Computed values

HSE06 predicts that Nb4WC2N3 (P3m1, no. 156) has a density of electronic states g(E) within roughly 0.4 eV on either side of the Fermi level of 0.228 states/eV per atom.
PBEsol gives YFe2Ge2 (I4/mmm) a density of electronic states g(E) within roughly 0.4 eV on either side of the Fermi level of 0.945 states/eV per atom, a spin polarization around the Fermi energy of -38.31 % and a largest atomic spin magnetic moment of 0.588 μ_B.
HISS gives the neutral point defect v_Mo in W5Mo3 (R32, no. 155) (32-atom cell) a density of electronic states g(E) within roughly 0.4 eV on either side of the Fermi level of 0.378 states/eV per atom.
optB88-vdW gives Mg3LaAl8 (P3m1, no. 156) a density of electronic states g(E) within roughly 0.4 eV on either side of the Fermi level of 0.419 states/eV per atom.